1. C12H10S2 (P21/c): rVV10 V/N 11.0 Å³/atom